## 4H-SiC in No. 186, Ga–H complex (Ga$_{\mathrm{Si}}$–H$_{\mathrm{i}}$), at a cubic (k) Si lattice site, total spin moment 1 μB in the -1 charge state and 0 μB in the -2 charge state
DD-r²SCAN results
remark: one charge is never the lowest (negative U); the pair isn't bound at some charges; such values missed their lab check
relaxation energy in charge state -1, from the equilibrium geometry of charge state -2: 0.68 eV
electron–phonon coupling strength (Huang–Rhys factor) in charge state -1, from the geometry of charge state -2: 10
effective vibrational quantum ħΩ at charge -1 along the generalized coordinate Q between charge states -1 and -2: 63 meV
relaxation energy in charge state -2, from the equilibrium geometry of charge state -1: 0.82 eV
electron–phonon coupling strength (Huang–Rhys factor) in charge state -2, from the geometry of charge state -1: 11
effective vibrational quantum ħΩ at charge -2 along the generalized coordinate Q between charge states -1 and -2: 73 meV